Simulation summary

Formula	System	Method	Remark	¹¹⁵In quadrupolar coupling constant C_Q [MHz]	EFG asymmetry parameter η
amorphous InGaZnO₄	In atom (with a share of the trapped electrons; neighbours O at 2.17, 2.19, 2.26, 2.30 and 2.31 Å; nearest metal In at 2.97 Å; 3.21 Å from the defect) at interstitial H (charge -1; as a hydroxyl; nearest metals Ga at 2.5 Å, Ga at 2.5 Å, Ga at 2.8 Å, Ga at 2.9 Å and In at 3.0 Å)	LAK on r2SCAN geometries	such values missed their lab check, which had only other elements; a learned potential made the glass; metals trap two of the electrons, and in HSE06 such forms are almost never as stable as charge +1; includes a lasting rearrangement of the glass	126	0.24